Computed values

* K2ZnCl4 [Pnma]: r2SCAN+rVV10 average electron effective mass 0.46 m0
* Ga₂AgMg₃ [#123]: r²SCAN EFG Vzz (Ga) -0.74 ×10²¹ V/m², EFG asymmetry parameter η at the Ga site 0.00, magnitude of CQ(Ga) 3.06 MHz, highest pure quadrupole resonance frequency of gallium 1.53 MHz